{"formula": "amorphous InGaZnO4 of low density (5.53 g/cm³)", "case": "Zn atom (neighbours O at 1.90 and 1.96 Å; H at 1.55 Å; nearest metal Zn at 2.98 Å; 1.55 Å from the defect) at an O vacancy holding two H (charge 0; as two H on metals; the missing O was bonded to 3 In and 1 Ga; nearest metals Ga at 1.9 Å, In at 2.3 Å, In at 2.4 Å, In at 2.8 Å and In at 3.6 Å)", "xc": "HSE06 on r2SCAN geometries", "remark": "such values missed their lab check; a learned potential made the glass; includes a lasting rearrangement of the glass", "quadrupole coupling C_Q of ⁶⁷Zn [MHz]": 47.6, "field-gradient asymmetry η": 0.80}